Computed values

optB88-vdW//rev-vdW-DF2 run on the reaction SiOH* → OH* + Si* on Si-terminated hexagonal MoSi2(10-11) (remark: not checked against measurements) finished: surface reaction energy ΔE, each adsorbate in its own cell = -0.16 eV
rev-vdW-DF2 run on surface reaction MoBr2(ads) + H(ads) → MoBr(ads) + HBr(ads) on Mo(110) (remark: this method puts whole depositions too far uphill) finished: surface reaction energy ΔE, each adsorbate in its own cell = 2.47 eV
rev-vdW-DF2//r2SCAN+rVV10 run on hydroxylated α-Al2O3(0001), with 15.3 bridging OH per nm², reaction O-H* + O-SiH2I* → (O)2SiH2* + HI (later ligand exchange; following O-H* + SiH2I2 → O-SiH2I* + HI; the grafted Si is bonded to one O of the surface), 1.37 nm² cell (remark: not checked against measurements) finished: ΔE_rxn (separated products, best site found) = 0.53 eV
RPBE//rev-vdW-DF2 run on reaction Mo((CH3)3CN)2(N(CH3)2)(NH2)* → Mo((CH3)3CN)2(N(CH3)2)(NH)* + H* on Mo/N-terminated β-Mo2N(001) (remark: this method puts whole depositions too far uphill; the program warned about an electronic state) finished: surface reaction energy ΔE, each adsorbate in its own cell = 0.38 eV